Computed values

A pair made of an In-site vacancy and a Mg-for-In substitution (V_In–Mg_In) in bixbyite In2O3 (space group Ia-3) (ground-state structure at each charge state q) was studied in DFT-HSE06 (remark: the pair may not be bound; the supercell may bias an open shell's anisotropy; its two charges lie on unlike sites or axes; not checked against measurements), where its defect level E(-1/-3) − E_v, hydrostatic strain with ΔV/V₀ = -1.5% equals 2.628 eV, its defect level E(-1/-3) − E_v, hydrostatic strain with ΔV/V₀ = +1.5% equals 2.515 eV, its charge transition level ε(-1/-3) relative to the VBM at -2% biaxial strain in the (001) plane, most favorable defect orientation equals 2.624 eV, its defect level E(-1/-3) − E_v in the most stable orientation, uniaxially stressed along [110] to -1% strain equals 2.601 eV and its defect level E(-1/-3) − E_v in the most stable orientation, uniaxially stressed along [110] to +1% strain equals 2.564 eV. A pair made of Pt on a lattice site and Bi on a lattice site (Pt_Si–Bi_Si) in diamond cubic Si (space group Fd-3m) (ground-state structure at each charge state q) was studied in DFT-HSE06 (remark: the spin is unsure), where its defect level E(+1/0) − E_v, hydrostatic strain with ΔV/V₀ = -1.5% equals 0.531 eV, its defect level E(+1/0) − E_v, hydrostatic strain with ΔV/V₀ = +1.5% equals 0.531 eV, its charge transition level ε(+1/0) relative to the VBM at +2% biaxial strain in the (001) plane, most favorable defect orientation equals 0.303 eV and its defect level E(+1/0) − E_v in the most stable orientation, uniaxially stressed along [110] to -1% strain equals 0.425 eV. Within DFT-HSE06, a Hg-for-Sn substitution (Hg_Sn) in rutile SnO2 (ground-state structure at each charge state q) (remark: the supercell may bias an open shell's anisotropy; not checked against measurements) is found to have a defect level E(+1/0) − E_v, hydrostatic strain with ΔV/V₀ = -1.5% of 0.650 eV, a defect level E(+1/0) − E_v, hydrostatic strain with ΔV/V₀ = +1.5% of 0.519 eV, a (+1/0) charge transition level above the VBM at -2% biaxial strain in the (001) plane of 0.776 eV, a (+1/0) charge transition level above the VBM at +2% biaxial strain in the (001) plane of 0.439 eV, an ε(+1/0) − E_VBM under [100] uniaxial stress at -1% strain of 0.603 eV and an ε(+1/0) − E_VBM under [100] uniaxial stress at +1% strain of 0.566 eV. Within DFT-HSE06, a pair made of an interstitial Na atom and an Al-for-Si substitution (Na_i–Al_Si) in alpha-quartz SiO2 (ground-state structure at each charge state q) (remark: the supercell may bias an open shell's anisotropy; not checked against measurements) is found to have a defect level E(+1/0) − E_v, hydrostatic strain with ΔV/V₀ = -1.5% of 0.452 eV, a defect level E(+1/0) − E_v, hydrostatic strain with ΔV/V₀ = +1.5% of 0.440 eV, a (+1/0) charge transition level above the VBM at -2% biaxial strain in the (001) plane of 0.468 eV, a (+1/0) charge transition level above the VBM at +2% biaxial strain in the (001) plane of 0.437 eV, a defect level E(+1/0) − E_v in the most stable orientation, uniaxially stressed along [100] to -1% strain of 0.492 eV and a defect level E(+1/0) − E_v in the most stable orientation, uniaxially stressed along [100] to +1% strain of 0.440 eV. Within DFT-HSE06, a pair made of a Li-for-Mg substitution and a B-for-Mg substitution (Li_Mg–B_Mg) in periclase (MgO) (ground-state structure at each charge state q) (remark: the supercell may bias an open shell's anisotropy; not checked against measurements) is found to have a defect level E(0/-1) − E_v, hydrostatic strain with ΔV/V₀ = -1.5% of 6.367 eV, a defect level E(0/-1) − E_v, hydrostatic strain with ΔV/V₀ = +1.5% of 6.350 eV, a charge transition level ε(0/-1) relative to the VBM at -2% biaxial strain in the (001) plane, most favorable defect orientation of 6.337 eV, a defect level E(0/-1) − E_v in the most stable orientation, uniaxially stressed along [110] to -1% strain of 6.321 eV and a defect level E(0/-1) − E_v in the most stable orientation, uniaxially stressed along [110] to +1% strain of 6.300 eV. A pair made of an O-for-As substitution and a Mg-for-Ga substitution (O_As–Mg_Ga) in zincblende GaAs (space group F-43m) (ground-state structure at each charge state q) was studied in DFT-HSE06, where its defect level E(0/-1) − E_v, hydrostatic strain with ΔV/V₀ = -1.5% equals 1.215 eV, its charge transition level ε(0/-1) relative to the VBM at -2% biaxial strain in the (001) plane, most favorable defect orientation equals 1.068 eV, its defect level E(0/-1) − E_v in the most stable orientation, uniaxially stressed along [110] to -1% strain equals 1.163 eV and its defect level E(0/-1) − E_v in the most stable orientation, uniaxially stressed along [110] to +1% strain equals 1.193 eV. Within DFT-HSE06, a pair made of a Zr-for-Al substitution and a Mg-for-Al substitution (Zr_Al–Mg_Al) in 2H-AlN (ground-state structure at each charge state q) (remark: its two charges lie on unlike sites or axes; not checked against measurements) is found to have a defect level E(+1/0) − E_v, hydrostatic strain with ΔV/V₀ = -1.5% of 0.206 eV, a defect level E(+1/0) − E_v, hydrostatic strain with ΔV/V₀ = +1.5% of 0.244 eV, a (+1/0) charge transition level above the VBM at -2% biaxial strain in the (001) plane of 0.325 eV, a (+1/0) charge transition level above the VBM at +2% biaxial strain in the (001) plane of 0.113 eV, a defect level E(+1/0) − E_v in the most stable orientation, uniaxially stressed along [100] to -1% strain of 0.245 eV and a defect level E(+1/0) − E_v in the most stable orientation, uniaxially stressed along [100] to +1% strain of 0.196 eV. Within DFT-HSE06, a pair made of a Mg-for-B substitution and a C-for-N substitution (Mg_B–C_N) in BN (space group F-43m) (ground-state structure at each charge state q) (remark: not checked against measurements) is found to have a defect level E(0/-1) − E_v, hydrostatic strain with ΔV/V₀ = -1.5% of 1.660 eV, a defect level E(0/-1) − E_v, hydrostatic strain with ΔV/V₀ = +1.5% of 1.593 eV, a charge transition level ε(0/-1) relative to the VBM at +2% biaxial strain in the (001) plane, most favorable defect orientation of 1.400 eV, a defect level E(0/-1) − E_v in the most stable orientation, uniaxially stressed along [110] to -1% strain of 1.610 eV and a defect level E(0/-1) − E_v in the most stable orientation, uniaxially stressed along [110] to +1% strain of 1.569 eV. A pair made of a La-for-Hf substitution and a F-for-O substitution (La_Hf–F_O) in ordered Hf0.5Zr0.5O2 (space group Pc) (ordered phase of the alloy, minimum-energy defect configuration at each q) was studied in DFT-HSE06 (remark: the supercell may bias an open shell's anisotropy; not checked against measurements), where its defect level E(-1/-2) − E_v, hydrostatic strain with ΔV/V₀ = -1.5% equals 5.338 eV, its defect level E(-1/-2) − E_v, hydrostatic strain with ΔV/V₀ = +1.5% equals 5.251 eV, its (-1/-2) charge transition level above the VBM at +2% biaxial strain in the (001) plane equals 5.284 eV and its ε(-1/-2) − E_VBM under [100] uniaxial stress at -1% strain equals 5.289 eV. Within DFT-HSE06, a pair made of a Cl-for-C substitution and an Al-for-Si substitution (Cl_C–Al_Si) in 4H-SiC (ground-state structure at each charge state q) (remark: its two charges lie on unlike sites or axes; not checked against measurements) is found to have a defect level E(+2/+1) − E_v, hydrostatic strain with ΔV/V₀ = -1.5% of 2.166 eV, a defect level E(+2/+1) − E_v, hydrostatic strain with ΔV/V₀ = +1.5% of 2.110 eV, a (+2/+1) charge transition level above the VBM at -2% biaxial strain in the (001) plane of 2.093 eV, a (+2/+1) charge transition level above the VBM at +2% biaxial strain in the (001) plane of 1.977 eV, a defect level E(+2/+1) − E_v in the most stable orientation, uniaxially stressed along [100] to -1% strain of 2.064 eV and a defect level E(+2/+1) − E_v in the most stable orientation, uniaxially stressed along [100] to +1% strain of 2.080 eV. Within DFT-HSE06, Mg on Al's site next to Y on Al's site in alpha-Al2O3 (space group R-3c) (in its lowest form at each charge) (remark: the supercell may bias an open shell's anisotropy; not checked against measurements) is found to have a defect level E(+1/0) − E_v, hydrostatic strain with ΔV/V₀ = -1.5% of 0.361 eV, a defect level E(+1/0) − E_v, hydrostatic strain with ΔV/V₀ = +1.5% of 0.459 eV, a (+1/0) charge transition level above the VBM at -2% biaxial strain in the (001) plane of 0.215 eV, a (+1/0) charge transition level above the VBM at +2% biaxial strain in the (001) plane of 0.396 eV, a defect level E(+1/0) − E_v in the most stable orientation, uniaxially stressed along [100] to -1% strain of 0.376 eV and a defect level E(+1/0) − E_v in the most stable orientation, uniaxially stressed along [100] to +1% strain of 0.415 eV. Within DFT-HSE06, a pair made of an O-site vacancy and an Y-for-Hf substitution (V_O–Y_Hf) in monoclinic HfO2 (ground-state structure at each charge state q) (remark: the supercell may bias an open shell's anisotropy; its two charges lie on unlike sites or axes; not checked against measurements) is found to have a defect level E(+1/0) − E_v, hydrostatic strain with ΔV/V₀ = -1.5% of 3.877 eV, a defect level E(+1/0) − E_v, hydrostatic strain with ΔV/V₀ = +1.5% of 3.911 eV, a (+1/0) charge transition level above the VBM at -2% biaxial strain in the (001) plane of 3.921 eV, a (+1/0) charge transition level above the VBM at +2% biaxial strain in the (001) plane of 3.915 eV, an ε(+1/0) − E_VBM under [100] uniaxial stress at -1% strain of 3.915 eV and an ε(+1/0) − E_VBM under [100] uniaxial stress at +1% strain of 3.863 eV.